Simulation summary

Calculations on C2H5KN3O3PS2 in P-1 with r2SCAN+rVV10 yield a 45 component of the elastic stiffness tensor in Voigt notation of -1.3 GPa, a 46 component of the elastic stiffness tensor in Voigt notation of -1.6 GPa and a 56 component of the elastic stiffness tensor in Voigt notation of 1.1 GPa.